RbLiPbCl6 (11-20) in P312 (slab thickness = 6.6 Å) was studied in HSE06, where its valence band maximum below the vacuum level equals 8.6 eV.